## AsCoCuGa (space group Pmn2_1, #31)
DFT (PBE) results
density of states N(E) averaged over approximately EF ± 0.4 eV: 0.445 states/eV per atom

## ordered In0.5Al0.5As (space group P3m1, #156)
PBEsol+D3 results
theoretical energy band gap: 0.49 eV

## AlB2InSb4 (space group P-4m2, #115), 1/1 superlattice
MACE-MPA-0 (machine-learned potential) results
remark: doubtful: it relaxed to a cell whose proportions differ from the given one's by over 8%
elastic constant C44: 24.33 GPa
polycrystalline Poisson's ratio ν (Hill average): 0.366
Vickers hardness (empirical model): 2.774 GPa
longitudinal sound velocity vl (polycrystalline): 3.989 km s⁻¹
polycrystalline shear wave velocity: 1.834 km s⁻¹
Debye temperature derived from elastic moduli: 211.2 K

## thallium(I) oxide, ultrathin sheet
HSE06@PBE results
ionization potential (IP): 5.31 eV

## VMoN2 (space group P-3m1)
DFT (PBE) results
density ρ: 7.724 g cm⁻³
mean nearest-neighbor separation: 2.101 Å
cell length a: 2.812 Å
unit-cell edge length c: 5.489 Å
average nearest-neighbor distance around V (CN = 6): 2.075 Å

## AgKO6Ta2 (space group P4/mmm, #123), 2/2 superlattice
DFT (PBE) results
theoretical energy band gap: 2.07 eV

## CdMg2Te4Zn (space group P-4m2, #115), 1/1 superlattice
mBJ results
electron effective mass: 0.21 m_e

## Sb2Se2Te, ultrathin sheet, bilayer, parallel stacking, Se over Se
r²SCAN+D3(BJ) results
theoretical Eg^dir: 0.963 eV